a free-standing (001) film of 12 cation layers cut from polar orthorhombic (Pca21) Hf0.5Zr0.5O2, polar axis c, Hf and Zr in alternate planes, with 1 × (F⁻ added on the positive face and O replaced by F on the negative face) per 26 Å² cell / r2SCAN+rVV10 (remark: not checked against measurements) / fraction of the bulk polar displacement present at the slab centre, along the bulk polar direction: 108 % / in-plane polar displacement of cations relative to anions at the film centre (magnitude): 0.002 angstrom / polar displacement of cations relative to anions at the film center, toward the positive surface: 0.313 angstrom
a free-standing (111) film of 3 cation layers cut from polar orthorhombic (Pca21) HfO2, polar axis c, bare / r2SCAN+rVV10 (remark: not checked against measurements) / fraction of the bulk polar displacement present at the slab centre, along the bulk polar direction: 72 % / in-plane polar displacement of cations relative to anions at the film centre (magnitude): 0.211 angstrom / polar displacement of cations relative to anions at the film center, toward the positive surface: 0.064 angstrom
Pca2_1 ZrO2 (101) slab in vacuum (8 cation layers), polar along c, each face carrying 1 H2O per 37 Å² surface cell / r2SCAN+rVV10 (remark: not checked against measurements; it may have no barrier to the lower form; only metastable) / fraction of the bulk polar displacement present at the slab centre, along the bulk polar direction: 60 % / in-plane polar displacement of cations relative to anions at the film centre (magnitude): 0.180 angstrom / polar displacement of cations relative to anions at the film center, toward the positive surface: 0.068 angstrom